DFT results

Compound & Space group & System & Functional & Result & measured \\
\hline
As2Se3 & P-3m1 & at 1 GPa & HSE06+D3 & theoretical smallest direct gap 0.889 eV & As2Se3 (phase not stated) at ambient pressure: smallest direct gap = 2.2 eV (single crystal, optical absorption and photoconduction) \\
AgZn3InS5 & P1 & - & r2SCAN & theoretical smallest direct gap 1.741 eV & - \\
RbRhSe2 & R-3m & - & GW (G₀W₀@HSE06) & theoretical smallest direct gap 2.223 eV & - \\
InAl5As3Sb3 & P3m1 & - & sX-LDA & theoretical smallest direct gap 0.658 eV & - \\
In2Al2As3Sb & R3m & - & HSE06 & theoretical smallest direct gap 0.233 eV & - \\
Ga2Al4P3As3 & Pmm2 & - & HSE06 & theoretical smallest direct gap 2.092 eV & - \\
K2PdH6 & Fm-3m & - & r2SCAN+D3(BJ)-ATM & theoretical smallest direct gap 3.833 eV & - \\
Li2HgGeTe4 & I-42m & - & HSE06 & theoretical smallest direct gap 1.234 eV; hole mass (harmonic mean over directions) 0.311 m_e & - \\
ScAl2N3 & P-6m2 & - & HSE06 & theoretical smallest direct gap 3.723 eV & - \\
RbMgTlF4 & I4mm & - & rev-vdW-DF2 & theoretical smallest direct gap 4.175 eV & - \\
Ge4SeTe3 & Cmmm & - & HSE06 & theoretical smallest direct gap 0.238 eV & - \\
InGaSTe & Pm & - & DSH & theoretical smallest direct gap 1.824 eV & - \\
LaPtSbO6 & P312 & - & r2SCAN+D3(BJ)-ATM & theoretical smallest direct gap 2.907 eV & - \\
In5NP3As & R3m & - & revM06 & theoretical smallest direct gap 0.691 eV & - \\
AlB6N4P3 & R3m & ε_biax = +3% in the (0001) plane, all other strains zero & SCAN & theoretical smallest direct gap 0.864 eV & - \\
Sn4S2SeTe & R3m & on the lattice of Pb4S2SeTe & r2SCAN & theoretical smallest direct gap 0.263 eV & - \\